DFT results

1. MgO (space group Fm-3m), C on O's site, charge 0, spin 1, about D3d symmetry: DD-PBE0 on HSE06 geometries total spin population on the C atoms 1.46 electrons, total spin population on the Mg atoms 0.27 electrons, total spin population on the O atoms 0.27 electrons
2. gaseous TaClBr2, name: dibromochlorotantalum: ωB97M-V//ωB97X-D3(BJ) contribution of tantalum 5d atomic orbitals to the molecular orbital holding the excess electron in the relaxed anion 83 %, contribution of chlorine 3p atomic orbitals to the molecular orbital holding the excess electron in the relaxed anion 8 %, contribution of bromine 4p atomic orbitals to the molecular orbital holding the excess electron in the relaxed anion 4 %, excess-electron orbital weight outside the occupied free-atom shells (relaxed anion) 5 %, excess-electron orbital RMS radius (optimised anion) 1.6 angstrom